SrCu$_{2}$Sb$_{2}$ (space group P4/nmm, tetragonal) by revTPSS -> D(E) averaged from about 0.4 eV below to about 0.4 eV above E$_{F}$ 0.267 states/eV per atom
Mg$_{3}$ZnO$_{4}$ (space group C2/m, monoclinic), Cu$_{\mathrm{Zn}}$, 1 in 4 by r2SCAN -> substitution energy E$_{sub}$ 2.1 eV
elemental tantalum (001) surface (space group Im$\bar{3}$m, cubic), 13.1 Å film by PBEsol -> E$_{vac}$ − E$_{F}$ 3.9 eV [experiment: work function = 4.15 eV (single crystal, (001) face)]
Hf$_{2}$ZrS$_{4}$Te$_{2}$ (space group C2/m, monoclinic) by PET-OMAD-S+D3(BJ) (machine-learned potential) -> bulk modulus B 40 GPa